DFT results

RPBE//r2SCAN+rVV10 run on otherwise clean Ge₀.₈₇₅Sn₀.₁₂₅(001)(2×1) of an unrelaxed epilayer lattice-locked to germanium, −1.9% biaxial strain, reaction Cl* + H* → HCl(g) (recombinative desorption) at the two atoms of one dimer (Ge-Cl and Ge-H), cell cross-section 2.56 nm² parallel to the surface (remark: not checked against measurements; one random arrangement of the alloy) finished: reaction energy (to the separated products) = 1.23 eV, reaction energy (to the adsorbed products, before desorption) = 1.28 eV, desorption energy of the gaseous product = -0.05 eV
harmonic transition-state theory on optB88-vdW//rev-vdW-DF2 run on IrCl(CO)₃* + AlI₃* -> Ir(CO)₃* + AlClI₃* on Al/Ir-terminated IrAl (110) (remark: the same calculation in rev-vdW-DF2 missed its lab check on barriers; the barrier may be far too high, as the path may not begin at the reactant's lowest pose; only an estimate, as no saddle converged) finished: log10 of the forward rate constant in s⁻¹ (200 °C, per site at unit coverages) = 6.1, log10 of the forward rate constant in s⁻¹ (300 °C, per site at unit coverages) = 7.3, log10 of the forward rate constant in s⁻¹ (400 °C, per site at unit coverages) = 8.2